DFT results

Task: estimate the transition-state theory on optB88-vdW//r²SCAN+rVV10 result for bis(cyclopentadienyl)dihydridomolybdenum adsorbed on a full inhibitor layer of acetylacetone (enol) (bound by Hacac + OH* → C5H7O2* + H2O; 3.6 per nm²) on amorphous Al2O3 surface bearing 7.2 OH groups per nm² (1.11 nm² surface unit cell) (remark: not checked against measurements; one patch of a glass that a learned potential made; the slab has a lower form; with estimated vibrations).
Answer: Arrhenius parameter Ea of molecular desorption at 250 °C 0.69 eV, log10 of the rate coefficient for molecular desorption in s⁻¹ at 150 °C 8.8, log10 of the rate coefficient for molecular desorption in s⁻¹ at 250 °C 10.4 and log10 of the rate coefficient for molecular desorption in s⁻¹ at 350 °C 11.4

Q: What does B2GP-PLYP-D3(BJ)//ωB97X-D3(BJ) give for the unimolecular decomposition of VF3(g) to VF2(g) and F(g) (remark: not checked against measurements)?
A: The BDE at 0 K is 5.07 eV.

Q: What does r2SCAN meta-GGA give for a Ga atom (bonded to 4 O; 2.72 Å from the defect) at an O vacancy holding one H (charge +1; as H on metal; the missing O was bonded to 1 In and 2 Ga; nearest metals Ga at 1.8 Å, In at 2.0 Å, Ga at 2.7 Å, Ga at 3.0 Å and In at 3.2 Å) in amorphous In-Ga-O with In:Ga = 1:1 (remark: such values missed their lab check; a learned potential made the glass)?
A: The ⁷¹Ga quadrupolar coupling constant C_Q is -26.0 MHz and the asymmetry ηQ of the quadrupole coupling tensor is 0.74.

Task: estimate the r²SCAN ΔSCF on r²SCAN+rVV10 geometries result for a C atom (in C2H6NSi; bonded to 3 H and N; one of 2 alike) of reacted SiH3(NMe2) (split into C2H7NSi (on Ru) and 2 × H (on Ru)) on Ru(0001) surface with a 1/4 ML p(2×2) oxygen adlayer in hcp hollow sites (adsorbed at a surface density of 0.99 × 10¹⁴ per cm²) (remark: not checked against measurements; other products may be lower; the hole is probably overscreened in this small cell).
Answer: core-level C 1s binding-energy shift (relative to C bonded to 3 H and N in gaseous SiH3(NMe2), after adding the adsorbate-free surface's work function) -0.41 eV and final-state (screening) part of the C 1s shift (relative to C bonded to 3 H and N in gaseous SiH3(NMe2), after adding the adsorbate-free surface's work function) -1.64 eV

Task: estimate the RPBE//r²SCAN+rVV10 result for the reaction O-H* + ZrCl4 → O-ZrCl3* + HCl (first ligand exchange) on α-cristobalite SiO2(101) surface with a single-silanol density of 4.9 nm⁻² (surface cell area 1.63 nm²) (remark: r2SCAN+rVV10 missed its lab check on barriers; a lower path may exist; the saddle may be that of another motion).
Answer: activation barrier from the adsorbed state 0.44 eV, ETS − E(separated reactants) 0.63 eV, reverse barrier from an intermediate 0.39 eV and ΔE‡_overall, largest rise from any state to a subsequent one, desorption step included 0.75 eV

Q: What does PW6B95-D3(BJ)//ωB97X-D3(BJ) give for the gas-phase silylation Al(CH3)2Cl + Si2H6 → Al(SiH3)(CH3)2 + SiH3Cl (remark: not checked against measurements)?
A: The heat of reaction ΔH at 298 K is 83.0 kJ/mol.

Q: What does r2SCAN meta-GGA give for the recoil ejection of Cl from the surface of Si0.5Ge0.5(100)-(2×1):H surface (initially one H per dimer atom) with HCl added at a coverage of 0.8 nm⁻² (T = 0 K, cell area A = 1.22 nm², outward recoil ⊥ surface, outermost Cl bound to 1 surface Si)?
A: The pre-recoil Cl–Si bond distance between the kicked species and the surface is 2.08 Å and the initial Bader charge of the Cl recoil atom is -0.76 e.

Task: estimate the HISS result for a tellurium-on-oxygen substitution (Te(O)) in m-zirconia (O site type: 3 × Zr at mean 2.09 Å, spin polarization 0 μB at q = 0 and 1 μB at q = -1) (remark: from an extrapolated curve; such values missed their lab check).
Answer: reorganization energy in charge state -1, from the optimized geometry of charge state 0 0.78 eV and Huang–Rhys S of the final charge state -1 after a vertical transition at the geometry of charge state 0 17

Q: What does r2SCAN meta-GGA give for decohesion between adjacent (112) planes in tungsten disilicide (#139) (C11b-type, Si/Si cleavage, interplanar distance 0.67 Å at the cut)?
A: The decohesion energy without relaxation at a separation of 1.05 Å beyond the equilibrium interplanar spacing is 3.815 J/m², the decohesion energy without relaxation at a separation of 1.4 Å beyond the equilibrium interplanar spacing is 4.798 J/m², the decohesion energy without relaxation at a separation of 1.9 Å beyond the equilibrium interplanar spacing is 5.437 J/m², the decohesion energy without relaxation at a separation of 2.6 Å beyond the equilibrium interplanar spacing is 5.728 J/m², the decohesion energy without relaxation at a separation of 3.6 Å beyond the equilibrium interplanar spacing is 5.865 J/m² and the decohesion energy for complete rigid separation is 5.928 J/m².

Task: estimate the harmonic transition-state theory on optB88-vdW//rev-vdW-DF2 result for CH3C(CH)N* → CH2C(CH)N* + H* on Mo(111) (remark: the same calculation in rev-vdW-DF2 missed its lab check on barriers).
Answer: log10 of the forward rate constant in s⁻¹ at 200 °C 3.1, log10 of the forward rate constant in s⁻¹ at 300 °C 4.8, log10 of the forward rate constant in s⁻¹ at 400 °C 5.9 and log10(k_rev/s⁻¹) at 300 °C, per site at unit coverages 5.2

Q: What does DD-PBE0 on HSE06 geometries give for a nitrogen–vacancy defect pair (N(C)–Va(Si)) in 4H-silicon carbide (#186) (4H polytype, charge -1, spin 1, on the hexagonal site of C and the quasi-cubic site of Si, about Cs symmetry, nucleus: C with 3 Si at 1.82 to 1.83 Å, 3.31 Å from the atom with the most spin)?
A: The carbon-13 contact hyperfine coupling is 62.3 MHz, the dipolar part of the ¹³C hyperfine interaction, (A∥ − A_iso)/2 is 20.5 MHz and the net spin within the atom's Voronoi cell is 0.470 electrons.

Q: What does optB88-vdW//r²SCAN+rVV10 give for (cyclopentadienyl)tris(dimethylamido)hafnium adsorbed on a full inhibitor layer of butylamine (bound by BuNH2 + OH* → C4H10N* + H2O; 4.2 per nm²), less one molecule per cell, on amorphous HfO2 surface bearing 6.7 OH groups per nm² (1.19 nm² surface unit cell) (remark: not checked against measurements; one patch of a glass that a learned potential made)?
A: The adsorption energy of the intact molecule, negative when bound is -1.08 eV.